Calculated properties

Co2HMnO6 (#8) | r²SCAN+rVV10 | bulk modulus 189 GPa
Sr6Ge (P-62m) | r²SCAN | formation energy from the elements -0.1 eV per atom
ClCrS (#88) | r²SCAN+rVV10 | bulk modulus 44 GPa
Se5Sr3Zr (#12) | r²SCAN | formation energy from the elements -2.1 eV per atom
BiNbSe4 (#194) | r²SCAN+rVV10 | formation energy from the elements -0.5 eV per atom
AlMn (#131) | r²SCAN | site magnetic moment (max.) 3.24 Bohr magnetons | net magnetization 1.25 T | absolute spin polarisation at the Fermi level 25 % | min(E_non-FM) − EFM 12 meV per magnetic atom [observed: AlMn (phase not stated): saturation magnetisation = 0.704 T; AlMn (τ, P4/mmm): ordered moment = 1.94 μB (for Mn)]
CuF6ScSr (#2) | r²SCAN (remark: the magnetic order is undecided) | site magnetic moment (max.) 0.76 Bohr magnetons | net magnetization 0.02 T | absolute spin polarisation at the Fermi level 70 % | min(E_non-FM) − EFM 0.0 meV per magnetic atom
Cr6SbSe5(21-30) (#189) | r²SCAN+rVV10 | specific surface energy 0.8 J/m^2
Ni3SnTe4 (P63/mmc) | r²SCAN+rVV10 | formation energy from the elements -0.2 eV per atom
UNi2 (P63/mmc) | r²SCAN | G-modulus 59 GPa | Young's modulus 156 GPa
CGe2 (#65) | r²SCAN | V/N 20 Å³/atom
CsSbTe2 (R-3m) | r²SCAN+rVV10 | G-modulus 17 GPa | Young's modulus 42 GPa